Computed values

| Compound | Symmetry | Method | Theoretical E<sub>g</sub>^dir [eV] |
|---|---|---|---|
| K3Li3Be5F16 | P-1 | r2SCAN+rVV10 | 7.35 |
| monoclinic Rb<sub>2</sub>PbGeBr<sub>6</sub> | No. 4 | DFT-HSE06 | 2.84 |